Computed values

When the ionizing electron–LaCl2(NCO) collision in the gas phase that yields the LaCl2 cation, a neutral NCO fragment and 2 free electrons is calculated with PBE0-D3(BJ)//ωB97X-D3(BJ) (remark: not checked against measurements), the thermochemical threshold at 0 K is 11.09 eV. We ran r²SCAN-D4//ωB97X-D3(BJ) on the reaction AsO2Cl(g) + e⁻ → AsOCl⁻(g) + O(g) (remark: not checked against measurements) and found that its thermochemical threshold at 0 K is 1.17 eV. We ran PBE0-D3(BJ)//ωB97X-D3(BJ) on the gas-phase dissociative electron attachment e⁻ + 4-FC6H4NH2 → C6H6N⁻ (SMILES Nc1cc[c]cc1) + F (parent molecule: 4-fluoroaniline) (remark: not checked against measurements) and found that its thermochemical threshold at 0 K is 4.55 eV. When the gas-phase dissociative electron attachment e⁻ + Ru(allyl)(CO)2 → Ru(CO)2 + allyl⁻ is calculated with ωB97M-V//ωB97X-D3(BJ) (remark: not checked against measurements), the thermochemical threshold at 0 K is 2.74 eV.